formula  space group  case  method  density of states within about 0.2 eV of the Fermi level [states/eV per atom]
WSiC2  P63mc, no. 186  (11-20) facet, 4.6 Å thin film  PBEsol  0.332
Hf3Si2  P4/mbm, no. 127  (100) facet, 14.0 Å thin film  r2SCAN+rVV10  0.721
TiW  Cmmm, no. 65  (010) facet, 6.8 Å thin film  PBEsol  1.591
Pt3Se4Te2  P3m1, no. 156  2D form, 2-layer  r2SCAN  0.261